Calculated properties

With DFT (LDA), we obtain for Cr2Nb3N5 in P-6m2, #187 a density of states within about 0.2 eV of the Fermi level of 0.430 states/eV per atom. Calculations on AlB2-type ScB2 with LAK yield a density of states within about 0.2 eV of the Fermi level of 0.273 states/eV per atom and a mean Fermi velocity of 6.392 10⁵ m/s.